Calculations on a single W adatom on the Cu_0.75Bi_0.25 top layer of Cu(111) with transition-state theory on RPBE with r2SCAN+rVV10's prefactor (remark: not checked against measurements; the adatom is metastable, as it's lower once it enters or rearranges the surface; functionals disagree on its spin; the added element's arrangement is assumed) yield a rate per path of hopping in the easiest direction (25 °C) of 19 s⁻¹, a rate per path of hopping in the easiest direction (100 °C) of 3400 s⁻¹, a rate per path of hopping in the easiest direction (250 °C) of 1.3e+06 s⁻¹ and a rate per path of hopping in the easiest direction (400 °C) of 3.4e+07 s⁻¹.
Calculations on a single Cl adatom on W(100) with transition-state theory on PBEsol with r2SCAN+rVV10's prefactor (remark: the same calculation in r2SCAN+rVV10 missed its lab check on barriers) yield a rate per path of hopping in the easiest direction (25 °C) of 9.1e+06 s⁻¹, a rate per path of hopping in the easiest direction (100 °C) of 1.3e+08 s⁻¹, a rate per path of hopping in the easiest direction (250 °C) of 2.8e+09 s⁻¹ and a rate per path of hopping in the easiest direction (400 °C) of 1.5e+10 s⁻¹.
With transition-state theory on RPBE with PBEsol's prefactor, we obtain for a lone W adatom on 1.5% biaxially compressed Rh(111) (remark: not checked against measurements) a rate per path of hopping in the easiest direction (25 °C) of 270000 s⁻¹, a rate per path of hopping in the easiest direction (100 °C) of 6.9e+06 s⁻¹, a rate per path of hopping in the easiest direction (250 °C) of 2.8e+08 s⁻¹ and a rate per path of hopping in the easiest direction (400 °C) of 2.2e+09 s⁻¹.